a learned potential, Reuss's bound at 300 K, on a structure that the potential relaxed and DFT didn't gives PdAu [R-3m] a K_R (300 K, MLIP) of 179.0 GPa.
a learned potential, Reuss's bound at 300 K, on a structure that the potential relaxed and DFT didn't gives CoTeO4 [#14] a K_R (300 K, MLIP) of 159.4 GPa.
a learned potential, Reuss's bound at 300 K, on a structure that the potential relaxed and DFT didn't gives GaZn2AgSe4 [#121] a K_R (300 K, MLIP) of 64.4 GPa.
a learned potential, Reuss's bound at 300 K, on a structure that the potential relaxed and DFT didn't predicts that chalcopyrite CuAlS2 [I-42d] has a K_R (300 K, MLIP) of 83.2 GPa. In the lab, CuAlS2 (I-42d) shows a bulk modulus of 94 GPa (chalcopyrite).
a learned potential, Reuss's bound at 300 K, on a structure that the potential relaxed and DFT didn't predicts that Be2TeSe [I-42d] has a K_R (300 K, MLIP) of 71.6 GPa.
a learned potential, Reuss's bound at 300 K, on a structure that the potential relaxed and DFT didn't gives YAlO3 [Pnma] a K_R (300 K, MLIP) of 206.2 GPa. Experimentally, it has a bulk modulus of 192 GPa (GdFeO3-type perovskite, isothermal, from high-pressure compression).
a learned potential, Reuss's bound at 300 K, on a structure that the potential relaxed and DFT didn't predicts that spinel zinc indate has a K_R (300 K, MLIP) of 159.3 GPa.